h-BN (P63/mmc), Si on B's site next to a vacancy of N, at the measured lattice, charge -1, spin 1/2, about C2 symmetry, nucleus: B with 3 N at 1.43 to 1.47 Å, 3.02 Å from the atom with the most spin, mean of 2 alike by r2SCAN on HSE06 geometries (remark: in a test radical the isotropic part was over 25% off the all-electron value) => isotropic ¹¹B hyperfine coupling constant 3.46 MHz, axial part b of the boron-11 hyperfine tensor (where A∥ = a + 2b) 0.66 MHz